Computed values

[HSE06] N on Si's site with added H near the interface of SiO2 on Si(001) (model 2), 0.8 Å into the amorphous SiO2 from interface 1 (remark: one site in one model; one charge is only metastable; includes a wider rearrangement of the stack; this method missed its lab check): energy of the -1/-2 charge transition level above the valence-band maximum of silicon = 1.18 eV